Calculated properties

HfSnSe4 (P2/m) / DFT-LDA / heat of formation -0.78 eV/atom
LuInW2O8 (P-3m1) / DFT (PBEsol) / heat of formation -2.31 eV/atom
NaNCO (Cmcm, no. 63) / r2SCAN+D4 / heat of formation -0.27 eV/atom
ReIr3 (P6_3/mmc, no. 194) / TPSS / heat of formation -0.13 eV/atom